First-principles data

When the (110) surface plane of ZnBeO2 in I-42d, no. 122 is calculated with the study of adsorption in HSE06 (starting from r²SCAN's structures), the F adsorption energy (HSE06) is 1.543 eV.